* β-Ga2O3, lithium substituting for gallium, on the 4i site with 4 O neighbours at a mean 1.85 Å: r²SCAN with HSE06 band edges + a polaron self-interaction correction (remark: a lower state may be missing; the host's gap may be too narrow; the carriers probably lie mostly on the host's atoms) trap level E_t − E_v (2-/-) 2.21 eV, trap depth E_c − E_t (2-/-) 1.99 eV
* a free-standing (111) film of 4 cation layers cut from cubic (Fm-3m) HfO2, bare, held to its symmetry: r²SCAN+rVV10 (remark: not checked against measurements; keeps its phase only while its symmetry is held) surface energy per unit area (mean of both faces) 1.34 J/m^2, relative energy with the bulk monoclinic (P21/c) phase set to zero 663.5 meV per cation, E_rel with respect to the lowest minimum located for this film 21 meV per cation, absolute value of the vacuum-level discontinuity across the film 0.00 eV
* InGaZnO4 (amorphous, quench rate = 3 K/ps), O atom (neighbours Ga at 1.79 Å (which has 3 O), In at 2.14 Å (5 O), In at 2.25 Å (6 O); 1.99 Å from the defect) at an O vacancy (charge +2; the missing O was bonded to 1 In and 2 Ga; nearest metals Ga at 2.2 Å, In at 2.5 Å, Ga at 2.7 Å, Ga at 3.2 Å and In at 3.7 Å): r²SCAN with a full core hole (remark: such values missed their lab check; a learned potential made the glass; includes a lasting rearrangement of the glass) ΔE_onset (O K-edge XAS, relative to the same atom without the defect) -0.09 eV, shift of the intensity-weighted mean energy of the O K-edge absorption vs. the same atom with the defect absent -0.52 eV
* bare monoclinic ZrO2(-111) substrate, ordered monolayer of the amine C8H19N (R-NH2 → RNH2*, R = octyl), 2.25 molecules per nm², 1 per cell: rev-vdW-DF2 tail gauche bond count 0 per cell, number of adsorbate–surface bonds averaged over the molecules 1 per molecule, length of the bond between the molecule's nitrogen atom and the surface zirconium atom 2.41 Å
* orthorhombic ZrSi2 (Cmcm, orthorhombic), aluminum substituting for silicon, the 4c Si site whose nearest neighbor is Si at 2.39 Å: RPBE + defect scattering theory (remark: not checked against measurements) orientationally averaged specific residual resistivity (dilute limit) 3.33 μΩ cm per at.%
* Si (Fd-3m, cubic), ordered Sn-for-Si substitution (1 per 16 Si sites), neutral Si15Sn cell of symmetry F-43m, in shear on (111) along [11-2], other stresses relaxed: r2SCAN meta-GGA true (Cauchy) shear stress when sheared by 40.2% 8.14 GPa, true (Cauchy) shear stress when sheared by 42% 7.86 GPa
* Pd(110) slab, initially bare, with Cl surface coverage of 2.3 atoms per square nanometre, removal of one surface atom as PdCl2(g), 0.86 nm² cell: RPBE//r²SCAN+rVV10 (remark: not checked against measurements; an upper bound; its electronic state is in doubt; r2SCAN+rVV10's magnetism here may be an artefact) energy required for removal at the least strongly held site found, any ligands being taken from the surface 3.48 eV
* single oxygen vacancy near the interface between (100)-oriented orthorhombic Hf0.5Zr0.5O2 and the amorphous SiO2 beneath it, 1.8 Å into the amorphous SiO2 from interface 1, total charge 0, reaction: Si-Si + a free H atom → Si• + H-Si, or a bridge of H: HISS (remark: one path at one site in one model; an end point may not be fully relaxed; may include a change elsewhere in the stack; not checked against measurements) barrier for the forward reaction 0.06 eV
* reaction TaH2(Cp)* → TaH2* + (Cp)* on N-terminated ε-TaN(10-11): RPBE//rev-vdW-DF2 (remark: this method puts whole depositions too far uphill) reaction energy E_rxn, non-interacting separate adsorbates 1.74 eV
* Ge, substitutional nitrogen impurity adjacent to oxygen in an interstitial position, in its lowest form at each charge: r2SCAN meta-GGA minimum principal component of the elastic dipole tensor for q = 0 (positive = expansive) -10.8 eV, intermediate principal elastic dipole component, charge 0 (sign convention: positive = expansive) -3.1 eV, elastic dipole tensor, max. principal value (q = 0, > 0 for expansion) 6.7 eV
* wurtzite-structure ZnO with 33.3% of its cation sites occupied by Mg, (0001) film at +1% biaxial strain, one quasi-random Zn32Mg16O48 cell: r2SCAN meta-GGA (remark: not checked against measurements) lattice parameter a 3.279 Å, c lattice parameter 5.115 Å
* bare RuAl(110), C atom (in C10H9Ru; bonded to H and 2 C, and to 2 Ru of the surface) of reacted RuCp2 (split into C10H9Ru (on Al and Ru) and H (on Ru)), coverage 1.00 per nm²: PBEsol ΔSCF on r²SCAN+rVV10 geometries (remark: not checked against measurements; other products may be lower) C 1s XPS chemical shift vs. C bonded to H, 2 C and Ru in RuCp2 vapor with the work function of the adsorbate-free surface added -0.59 eV
* zinc-blende SiGe, boron substituting for germanium adjacent to a vacant silicon site, an ordered alloy, charge 0, spin 1/2, about Cs symmetry, nucleus: Si with 4 Ge at 2.40 to 2.41 Å, 2.4 Å from the atom with the most spin, mean of 2 alike: r²SCAN on HSE06 geometries local spin population from Voronoi analysis 0.040 electrons
* H2(ads) → 2 H(ads) on Cp-covered Mo(110) (1.7 Cp nm⁻²), 1.75 nm² cell: harmonic transition-state theory on r²SCAN+rVV10//rev-vdW-DF2 (remark: the same calculation in rev-vdW-DF2 missed its lab check on clean surfaces' barriers) log10(k_f/s⁻¹) at 200 °C 12.8, log10(k_f/s⁻¹) at 300 °C 12.9, log10(k_f/s⁻¹) at 400 °C 12.9, common logarithm of the rate constant of the back reaction in s⁻¹ per site, at 300 °C and unit coverages 4.0, log10 γ (reaction probability per gas-phase collision with the surface, no blocking by the layer, 300 °C) 0.0
* amorphous In-Ga oxide (In:Ga = 1:1), In atom (bonded to 4 O; to 5 O without the defect; 2.25 Å from the defect) at an O vacancy holding two H (charge +2; as one H on metal and a hydroxyl; the missing O was bonded to 2 In and 1 Ga; nearest metals Ga at 1.9 Å, In at 2.3 Å, In at 2.3 Å, Ga at 3.6 Å and In at 3.7 Å): LAK on r²SCAN geometries (remark: such values missed their lab check, which had only other elements; a learned potential made the glass) ¹¹⁵In C_Q -236 MHz
* displacement of 3 H2O from [Sn(H2O)5]²⁺(aq) by C2H4NO2⁻(aq) to form [Sn(C2H4NO2)(H2O)2]⁺(aq), ligand, in any protonation state: glycinate: LC-ωPBE-D3(BJ)/SMD//B3LYP-D4 with no outer waters (remark: the same calculation in ωB97M-V/SMD missed its lab check; the method's mean absolute error on like measurements is 8.8 log units) log₁₀ K_bind (25 °C) 19.7
* amorphous In-Ga-Zn-O (In:Ga:Zn = 10:1:1), In atom (bonded to 5 O; 3.32 Å from the defect) at interstitial H (charge -1; as H on metal; nearest metals In at 1.9 Å, In at 1.9 Å, In at 2.4 Å, Zn at 2.7 Å and In at 3.0 Å): LAK on r²SCAN geometries (remark: such values missed their lab check, which had only other elements; a learned potential made the glass; usually not the lowest form at this charge) ¹¹⁵In C_Q 193 MHz
* amorphous SiO2 surface with an OH density of 4.1 nm⁻², reaction O-H* + Mo(NtBu)2(NMe2)2 → O-Mo(NtBu)2(NMe2)* + HNMe2 (Mo(NtBu)2(NMe2)2 = bis(tert-butylimido)bis(dimethylamido)molybdenum) at a full inhibitor layer of acetic acid (bound by AcOH + OH* → C2H3O2* + H2O; 3.4 per nm²), 1.45 nm² cell: rev-vdW-DF2//r²SCAN+rVV10 (remark: not checked against measurements; an unconfirmed saddle; one patch of a glass that a learned potential made; the slab has a lower form) ΔE_TS (vs. separated reactants) -0.08 eV, activation energy E_a referenced to the adsorbed state 0.69 eV
* otherwise clean GaAs(001)-β2(2×4), reaction H2(g) + CH3* → H* + CH4(g) (exchange with a surface group; the molecule's H atom bonds to the surface group's C atom, and the rest of the molecule stays on the surface) at a surface Ga atom at the trench's edge, a neighbouring As bears H, 2.55 nm² cell: rev-vdW-DF2//r²SCAN+rVV10 (remark: not checked against measurements) reactant adsorption energy (negative if bound) -0.06 eV, net reaction energy including product desorption, from separated reactants to separated products -0.24 eV, ΔE_rxn from the separated reactants to the adsorbed products, prior to desorption -0.41 eV, energy required to desorb the gaseous product 0.17 eV
* amorphous oxide of In and Ga in the atomic ratio 3:1, O atom (bonded to 2 In and 1 Ga; to 3 In without the defect; 3.22 Å from the defect) at an O vacancy holding one H (charge -1; as H on metal; the missing O was bonded to 3 In and 1 Ga; nearest metals In at 2.0 Å, Ga at 2.1 Å, In at 2.5 Å, In at 3.3 Å and In at 3.6 Å): HSE06 on r²SCAN geometries (remark: such values missed their lab check; a learned potential made the glass; it may ionize in a larger cell; metals trap two of the electrons, and in HSE06 such forms are almost never as stable as charge +1; includes a lasting rearrangement of the glass) ¹⁷O QCC (C_Q) 4.69 MHz
* dissociative electron capture by gaseous W(C6H6)(CO)3 to form the W(C6H6)(CO)2⁻ anion and neutral CO: B2GP-PLYP-D3(BJ)//ωB97X-D3(BJ) (remark: not checked against measurements) thermochemical threshold at 0 K 1.30 eV
* orthorhombic NiSi (Pnma, orthorhombic), MnP-type structure, axes b < a < c, in biaxial tension in (010), equal strains in the plane, free along its normal: r2SCAN meta-GGA energy relative to the unstrained crystal at 16% in-plane biaxial strain 197.9 meV per atom, energy relative to the unstrained crystal at 17% in-plane biaxial strain 227.3 meV per atom, energy relative to the unstrained crystal at 17.6% in-plane biaxial strain 244.6 meV per atom, energy relative to the unstrained crystal at 18% in-plane biaxial strain 257.6 meV per atom, energy relative to the unstrained crystal at 18.5% in-plane biaxial strain 272.6 meV per atom, energy relative to the unstrained crystal at 19% in-plane biaxial strain 286.5 meV per atom
* gaseous InH2(OSiMe3), name: dihydrido(trimethylsiloxo)indium: ωB97X-D3(BJ) Hirshfeld atomic charge of In 0.60 e, Hirshfeld charge on each terminal H atom bonded to the central In -0.12 e, Hirshfeld charge on the trimethylsiloxo ligand -0.34 e
* Si0.5Ge0.5(001)/SiO2 interface with Si0.5Ge0.5 pseudomorphically strained to Si, Si dangling bond (backed by two Si and one Ge, a model of the Pb1 centre) near the interface, 1.0 Å into the Si0.5Ge0.5 from interface 1, total charge +1, reaction: Si-H + H on an anion → bare Si + H2: r2SCAN meta-GGA (remark: one path at one site in one model; the products have a lower arrangement; a lower spin state wasn't relaxed; the same calculation in HSE06 missed its lab check) activation energy of the reverse reaction 0.42 eV
* amorphous In-Ga-Zn-O (In:Ga:Zn = 1:2:1), O atom (neighbours Ga at 1.79 Å (which has 4 O), In at 2.08 Å (5 O), In at 2.31 Å (6 O); 2.77 Å from the defect) at an O vacancy holding one H (charge -1; as H on metal; the missing O was bonded to 1 In and 2 Ga; nearest metals Ga at 1.9 Å, In at 2.5 Å, Ga at 2.7 Å, In at 3.0 Å and In at 3.6 Å): HSE06 on r²SCAN geometries (remark: such values missed their lab check; a learned potential made the glass; metals trap two of the electrons, and in HSE06 such forms are almost never as stable as charge +1; includes a lasting rearrangement of the glass; the sign means little, as η is near 1) ¹⁷O QCC (C_Q) 5.04 MHz, EFG tensor asymmetry 0.97
* molybdenite (MoS2) (P6_3/mmc, hexagonal), oxygen substituting for sulfur adjacent to tantalum substituting for molybdenum, 2H polytype, at the measured lattice, charge -1, Cs symmetry, local vibrational mode: the 3rd highest of 3: HSE06 hybrid DFT (remark: may lie within the host's longitudinal optical band) harmonic frequency ω 494 cm^-1
* gas-phase reaction SnMe(OMe)3 → Sn(OMe)3 + Me: a collision-limit estimate on PBE0-D3(BJ) (remark: not checked against measurements) common logarithm of an upper bound on the high-pressure-limit rate constant in s⁻¹ at 200 °C -11.4, common logarithm of an upper bound on the high-pressure-limit rate constant in s⁻¹ at 300 °C -6.2, common logarithm of an upper bound on the high-pressure-limit rate constant in s⁻¹ at 400 °C -2.5
* GaF3(01-12) with a single GaF3 unit added, reaction Ga(acac)* + F* + Sn(acac)2(g) → Ga(acac)2* + SnF(acac)(g) at the added Ga atom (originally bonded to 6 F), 2.01 nm² cell: HSE06-D3(BJ)//r²SCAN+rVV10 (remark: not checked against measurements; a state may be metastable) ΔE of ligand uptake -1.20 eV
* gaseous Ru(PMe3), name: (trimethylphosphine)ruthenium: ωB97X-D3(BJ) Hirshfeld atomic charge of Ru -0.09 e, Hirshfeld charge on the trimethylphosphine ligand 0.09 e, Ru Hirshfeld spin population 2.01, Hirshfeld spin density on the trimethylphosphine ligand -0.01
* amorphous oxide of Ga and Zn in the atomic ratio 1:2, 84 O atoms, defect-free, quenched sample 2: r2SCAN meta-GGA (remark: not checked against measurements; a learned potential made the glass) initial-state contribution to the oxygen 1s binding-energy shift, averaged over the 12 sites bonded to 2 gallium and 1 zinc atoms and referenced to the average of all oxygen sites 0.15 eV, initial-state contribution to the oxygen 1s binding-energy shift, averaged over the 9 sites bonded to 2 gallium and 2 zinc atoms and referenced to the average of all oxygen sites 0.49 eV, initial-state contribution to the oxygen 1s binding-energy shift, averaged over the 26 sites bonded to 1 gallium and 2 zinc atoms and referenced to the average of all oxygen sites -0.33 eV, initial-state contribution to the oxygen 1s binding-energy shift, averaged over the 22 sites bonded to 1 gallium and 3 zinc atoms and referenced to the average of all oxygen sites 0.14 eV, average initial-state O 1s binding energy shift of the 12 atoms coordinated by 4 Zn, relative to the average over all O atoms -0.08 eV
* interstitial N at the coincidence interface of Al-terminated θ-CuAl2(001) with two sheets of graphene, one solute atom per 1.08 nm², matched at 3:20 surface cells, rotated by 15°, graphene strained by 3.5% and -0.4%: RPBE+D4 (remark: the same calculation in r2SCAN missed its lab check; an idealized interface, with no sites tried inside the graphene) solute-induced change in the work of separation per solute atom in the Rice-Wang model, solute on the CuAl2 side after fracture (negative = embrittling) -0.09 eV
* Si dangling bond (backed by three O) with As in place of the Si near the interface of SiO2 on Si(001), 3.1 Å into the amorphous SiO2 from interface 1: HSE06 hybrid DFT (remark: one site in one model) net spin polarization N↑ − N↓ in charge state 0 0.00 μB, nearest-neighbor distance of the As atom, to O, charge state 0 1.754 Å, IAO partial charge on As (charge state 0) 1.36 e